Simulation summary

With RPBE, we obtain for N diffusion along the bcc Mo Σ5[001](210) STGB (remark: the same calculation in r2SCAN missed its lab check) a segregation energy relative to the most stable site in bulk Mo (negative = favourable) of -2.06 eV.